Simulation summary

KO3Br (R3m), -1% biaxial strain in the (0001) plane
functional: GLLB-SC
mean electron mass: 0.95 electron masses

Cu4Cl3Br (P3m1), +2.4% uniaxial strain along [1-100]
functional: PBEsol
lattice constant a: 3.825 Å
lattice constant c: 12.45 Å
density: 4.727 g/cm³
mean distance to the nearest neighbour: 2.298 Å
shortest distance from Cu to its first shell of neighbours: 2.250 Å
longest distance from Cu to its first shell of neighbours: 2.419 Å

NbMo (Cmmm)
functional: LDA
density of states within about 0.4 eV of the Fermi level: 0.661 states/eV per atom

IrNi2Cu intermetallic (P4/mmm)
functional: PBE
density: 12.73 g/cm³
mean distance to the nearest neighbour: 2.577 Å

HfSiC2 (P3m1)
functional: r2SCAN
energy of formation: -0.20 eV per atom

ZrN (zirconium nitride) (F-43m), on the lattice of NbN
functional: r2SCAN
remark: without LO-TO splitting
top optical phonon: 598 cm⁻¹

NiAs-type BaO
functional: PBE+SOC
volume: 20.9 Å³ per atom

MnCl2 (manganese chloride) (C2/m), +1.5% shear strain between [100] and [010]
functional: rev-vdW-DF2
largest spin moment on one atom: 4.401 μB
energy relative to the unstrained cell: 0.298 meV/atom
shear stress: 0.288 GPa